DFT results

crystal; space group; method; lowest optical phonon at the zone centre (negative if imaginary) [cm⁻¹]
SrAl2HfO6; R32; MACE-MPA-0 (machine-learned potential); -227.2